Compound	Symmetry	Theory	Remark	Result
Sr₂YPaAs₄	P2/m	r2SCAN+rVV10 shifted to the HSE06 gap	-	n(0) 3.48; ion-clamped dielectric constant 12.1; refractive index at 589 nm 3.70; long-wavelength birefringence 0.283; birefringence at a wavelength of 589 nm 0.846; direct-transition absorption onset at α = 1 × 10⁴ cm⁻¹ 0.89 eV
Ag₂AuBi	P4/mmm	DFT-r2SCAN	-	theoretical VBM–CBM gap 0.00 eV
BaPd2PtAs2	I4/mmm	DFT-r2SCAN	-	Pt–As nearest-neighbor distance 2.35 angstrom; Pd–As nearest-neighbor distance 2.49 angstrom; Ba–Pt nearest-neighbor distance 3.27 angstrom
rock-salt manganese selenide	-	DFT-r2SCAN	-	pressure coefficient of the band gap dE_g/dP -44.3 meV/GPa; theoretical band gap volume deformation potential 3.20 eV; theoretical direct band gap deformation potential ∂Eg,dir/∂ln V 2.51 eV; logarithmic derivative of the magnetic moment with respect to volume 0.21; bulk modulus of elasticity 72.4 GPa
Zn₂Ga	I4/mmm	DFT-r2SCAN	-	optical dielectric constant (real part, 633 nm) 9.8; imaginary part of the dielectric function at 633 nm 32
C14H14Cl2CuN2O2	P-1	DFT-HSE06	-	largest magnitude of the magnetisation integrated over one Cu-centred atomic sphere 0.69 Bohr magnetons
Cu2MnAlTe4	I-42m	r2SCAN+rVV10	-	average Cu Bader charge 0.24 e; average Mn Bader charge 0.93 e; average Al Bader charge 1.96 e; average Te Bader charge -0.84 e
L21 Au₂CuAl	-	DFT-r2SCAN	-	theoretical VBM–CBM gap 0.00 eV
Y₅CTe₄	I4	r2SCAN+rVV10	-	main component Vzz of the EFG tensor at C 1.97 ×10²¹ V/m²; C-site field-gradient asymmetry parameter 0.00; main component Vzz of the EFG tensor at Te 4.71 ×10²¹ V/m²; Te-site field-gradient asymmetry parameter 0.35
FeP₄O₁₂	Pnma	r2SCAN+U	-	average Fe Bader charge 2.13 e; average P Bader charge 3.89 e; average O Bader charge -1.47 e
Tl2LaBiSe4	P2/m	r2SCAN+rVV10	-	b-axis electron effective mass 0.13 m0; electron effective mass along [101] 0.19 m0; conduction-band effective mass at 4° from [101̄] 1.1 m0
AlPO₄ (aluminum phosphate)	C2	DFT-r2SCAN	-	m* of holes at 5° from the normal to (100) 13 m0; mh* along b 22 m0; m* of holes at 5° from the c-axis 31 m0
Rh₆Zn₅P	Immm	DFT-r2SCAN	-	number of electrons in occupied 4d states per Rh atom 8.6; mean energy of the filled rhodium 4d states measured from the Fermi level -2.48 eV; number of electrons in occupied 3d states per Zn atom 10; mean energy of the filled zinc 3d states measured from the Fermi level -7.09 eV; number of electrons in occupied 3p states per P atom 3.4; mean energy of the filled phosphorus 3p states measured from the Fermi level -5.61 eV
Cs2Y2SeS3	P3m1	r2SCAN+rVV10	-	average volume of cesium atoms by Bader partitioning 35.3 Å^3; average volume of yttrium atoms by Bader partitioning 14.9 Å^3; average volume of selenium atoms by Bader partitioning 36.1 Å^3; average volume of sulfur atoms by Bader partitioning 32.9 Å^3
HfTiMoPt	F4̄3m	DFT-r2SCAN	-	number of electrons in occupied 5d states per Pt atom 8.7; mean energy of the filled platinum 5d states measured from the Fermi level -4.66 eV
MnPd₁₄Sn	P4/mmm	DFT-r2SCAN	metallic, and in good metals electrons carry most of the heat	ratio of bulk modulus to shear modulus 3.62; longitudinal speed of sound 4.59 km s⁻¹; shear sound velocity 2.06 km s⁻¹; average elastic wave velocity vm 2.32 km s⁻¹; Debye temperature 280 K; minimum lattice thermal conductivity 0.79 W/mK